DFT results

the reaction Si(CH3)3(N(C(CH3)(NCH3))(CH3))* → Me-amd* + Si(CH3)3* on Ru(0001) (Me-amd: N,N'-dimethylacetamidinate) was studied in r2SCAN+rVV10//rev-vdW-DF2 (remark: not checked against measurements), where its reaction energy (each species adsorbed separately) equals -1.03 eV.
the reaction AlH(N(CH3)2)2* → AlH(N(CH3)2)* + N(CH3)2* on Al/Ni-terminated NiAl(110) was studied in optB88-vdW//rev-vdW-DF2 (remark: this method puts whole depositions too far uphill), where its reaction energy (each species adsorbed separately) equals 0.68 eV.